DFT results

We ran binary-encounter-Bethe (BEB) theory on Hartree-Fock orbitals with an ωB97M-V threshold on gaseous Pb(OH)3 (name: trihydroxolead) (remark: not checked against measurements; too low, as an outer core shell is left out) and found that its total ionization cross section at an incident electron energy of 70 eV is 8.48 Å², its total ionization cross section at an incident electron energy of 100 eV is 8.55 Å², its total ionization cross section at an incident electron energy of 200 eV is 7.16 Å², its total ionization cross section at an incident electron energy of 500 eV is 4.39 Å² and its total ionization cross section at an incident electron energy of 1000 eV is 2.70 Å².

When gaseous SnHEt (name: ethylhydridotin) is calculated with binary-encounter-Bethe (BEB) theory on Hartree-Fock orbitals with an ωB97M-V threshold (remark: not checked against measurements), the total ionization cross section at an incident electron energy of 70 eV is 10.7 Å², the total ionization cross section at an incident electron energy of 100 eV is 9.95 Å², the total ionization cross section at an incident electron energy of 200 eV is 7.43 Å², the total ionization cross section at an incident electron energy of 500 eV is 4.16 Å² and the total ionization cross section at an incident electron energy of 1000 eV is 2.48 Å².

We ran binary-encounter-Bethe (BEB) theory on Hartree-Fock orbitals with an ωB97M-V threshold on gaseous Al(O)Me (name: methyloxoaluminium) (remark: not checked against measurements) and found that its total ionization cross section at an incident electron energy of 70 eV is 7.87 Å², its total ionization cross section at an incident electron energy of 100 eV is 7.63 Å², its total ionization cross section at an incident electron energy of 200 eV is 6.04 Å², its total ionization cross section at an incident electron energy of 500 eV is 3.54 Å² and its total ionization cross section at an incident electron energy of 1000 eV is 2.14 Å².

When gaseous As(OMe)3 (name: trimethoxyarsine) is calculated with binary-encounter-Bethe (BEB) theory on Hartree-Fock orbitals with an ωB97M-V threshold (remark: not checked against measurements), the total ionization cross section at an incident electron energy of 70 eV is 15.5 Å², the total ionization cross section at an incident electron energy of 100 eV is 15.5 Å², the total ionization cross section at an incident electron energy of 200 eV is 12.8 Å², the total ionization cross section at an incident electron energy of 500 eV is 7.72 Å² and the total ionization cross section at an incident electron energy of 1000 eV is 4.73 Å².

We ran binary-encounter-Bethe (BEB) theory on Hartree-Fock orbitals with an ωB97M-V threshold on gaseous HfCl3(OPh) (name: trichloro(phenoxo)hafnium) (remark: not checked against measurements; Hartree-Fock's electronic state may differ from DFT's) and found that its total ionization cross section at an incident electron energy of 70 eV is 25.1 Å², its total ionization cross section at an incident electron energy of 100 eV is 24.6 Å², its total ionization cross section at an incident electron energy of 200 eV is 19.6 Å², its total ionization cross section at an incident electron energy of 500 eV is 11.6 Å² and its total ionization cross section at an incident electron energy of 1000 eV is 7.01 Å².

We ran binary-encounter-Bethe (BEB) theory on Hartree-Fock orbitals with an ωB97M-V threshold on gaseous SnHMe (name: hydrido(methyl)tin) (remark: not checked against measurements) and found that its total ionization cross section at an incident electron energy of 70 eV is 8.10 Å², its total ionization cross section at an incident electron energy of 100 eV is 7.44 Å², its total ionization cross section at an incident electron energy of 200 eV is 5.44 Å², its total ionization cross section at an incident electron energy of 500 eV is 3.00 Å² and its total ionization cross section at an incident electron energy of 1000 eV is 1.77 Å².

We ran binary-encounter-Bethe (BEB) theory on Hartree-Fock orbitals with an ωB97M-V threshold on gaseous RuOF (name: fluorooxoruthenium) (remark: not checked against measurements; Hartree-Fock's electronic state may differ from DFT's; a ground state's spin is unsure) and found that its total ionization cross section at an incident electron energy of 70 eV is 6.60 Å², its total ionization cross section at an incident electron energy of 100 eV is 6.87 Å², its total ionization cross section at an incident electron energy of 200 eV is 6.08 Å², its total ionization cross section at an incident electron energy of 500 eV is 3.92 Å² and its total ionization cross section at an incident electron energy of 1000 eV is 2.47 Å².

We ran binary-encounter-Bethe (BEB) theory on Hartree-Fock orbitals with an ωB97M-V threshold on gaseous Hthd (name: 2,2,6,6-tetramethyl-3,5-heptanedione (enol)) (remark: not checked against measurements) and found that its total ionization cross section at an incident electron energy of 70 eV is 28.3 Å², its total ionization cross section at an incident electron energy of 100 eV is 28.1 Å², its total ionization cross section at an incident electron energy of 200 eV is 22.8 Å², its total ionization cross section at an incident electron energy of 500 eV is 13.6 Å² and its total ionization cross section at an incident electron energy of 1000 eV is 8.28 Å².

When gaseous Se(NH2)2 (name: diamidoselenium) is calculated with binary-encounter-Bethe (BEB) theory on Hartree-Fock orbitals with an ωB97M-V threshold (remark: not checked against measurements), the total ionization cross section at an incident electron energy of 70 eV is 9.12 Å², the total ionization cross section at an incident electron energy of 100 eV is 8.78 Å², the total ionization cross section at an incident electron energy of 200 eV is 6.87 Å², the total ionization cross section at an incident electron energy of 500 eV is 3.99 Å² and the total ionization cross section at an incident electron energy of 1000 eV is 2.41 Å².

When gaseous HfI(NMe2)3 (name: tris(dimethylamido)iodohafnium) is calculated with binary-encounter-Bethe (BEB) theory on Hartree-Fock orbitals with an ωB97M-V threshold (remark: not checked against measurements; Hartree-Fock's electronic state may differ from DFT's), the total ionization cross section at an incident electron energy of 70 eV is 32.4 Å², the total ionization cross section at an incident electron energy of 100 eV is 31.3 Å², the total ionization cross section at an incident electron energy of 200 eV is 24.5 Å², the total ionization cross section at an incident electron energy of 500 eV is 14.3 Å² and the total ionization cross section at an incident electron energy of 1000 eV is 8.62 Å².

When gaseous Te(iPr)F (name: fluoro(isopropyl)tellurium) is calculated with binary-encounter-Bethe (BEB) theory on Hartree-Fock orbitals with an ωB97M-V threshold (remark: not checked against measurements), the total ionization cross section at an incident electron energy of 70 eV is 13.3 Å², the total ionization cross section at an incident electron energy of 100 eV is 12.9 Å², the total ionization cross section at an incident electron energy of 200 eV is 10.2 Å², the total ionization cross section at an incident electron energy of 500 eV is 6.00 Å² and the total ionization cross section at an incident electron energy of 1000 eV is 3.64 Å².

When gaseous GeHBr2 (name: dibromogermyl radical) is calculated with binary-encounter-Bethe (BEB) theory on Hartree-Fock orbitals with an ωB97M-V threshold (remark: not checked against measurements), the total ionization cross section at an incident electron energy of 70 eV is 11.5 Å², the total ionization cross section at an incident electron energy of 100 eV is 10.7 Å², the total ionization cross section at an incident electron energy of 200 eV is 7.89 Å², the total ionization cross section at an incident electron energy of 500 eV is 4.37 Å² and the total ionization cross section at an incident electron energy of 1000 eV is 2.59 Å².

We ran binary-encounter-Bethe (BEB) theory on Hartree-Fock orbitals with an ωB97M-V threshold on gaseous FeBr(CO)3 (name: bromotricarbonyliron) (remark: not checked against measurements; Hartree-Fock's electronic state may differ from DFT's; a ground state's spin is unsure) and found that its total ionization cross section at an incident electron energy of 70 eV is 13.5 Å², its total ionization cross section at an incident electron energy of 100 eV is 13.7 Å², its total ionization cross section at an incident electron energy of 200 eV is 11.6 Å², its total ionization cross section at an incident electron energy of 500 eV is 7.32 Å² and its total ionization cross section at an incident electron energy of 1000 eV is 4.59 Å².

When gaseous Ga(O)H (name: hydridooxogallium) is calculated with binary-encounter-Bethe (BEB) theory on Hartree-Fock orbitals with an ωB97M-V threshold (remark: not checked against measurements), the total ionization cross section at an incident electron energy of 70 eV is 5.34 Å², the total ionization cross section at an incident electron energy of 100 eV is 5.31 Å², the total ionization cross section at an incident electron energy of 200 eV is 4.48 Å², the total ionization cross section at an incident electron energy of 500 eV is 2.88 Å² and the total ionization cross section at an incident electron energy of 1000 eV is 1.85 Å².

When gaseous Zn(OiPr) (name: isopropoxozinc) is calculated with binary-encounter-Bethe (BEB) theory on Hartree-Fock orbitals with an ωB97M-V threshold (remark: not checked against measurements), the total ionization cross section at an incident electron energy of 70 eV is 12.2 Å², the total ionization cross section at an incident electron energy of 100 eV is 12.1 Å², the total ionization cross section at an incident electron energy of 200 eV is 10.1 Å², the total ionization cross section at an incident electron energy of 500 eV is 6.29 Å² and the total ionization cross section at an incident electron energy of 1000 eV is 3.95 Å².

We ran binary-encounter-Bethe (BEB) theory on Hartree-Fock orbitals with an ωB97M-V threshold on gaseous AlMe3(py) (name: trimethyl(pyridine)aluminium) (remark: not checked against measurements) and found that its total ionization cross section at an incident electron energy of 70 eV is 24.0 Å², its total ionization cross section at an incident electron energy of 100 eV is 23.2 Å², its total ionization cross section at an incident electron energy of 200 eV is 18.2 Å², its total ionization cross section at an incident electron energy of 500 eV is 10.6 Å² and its total ionization cross section at an incident electron energy of 1000 eV is 6.40 Å².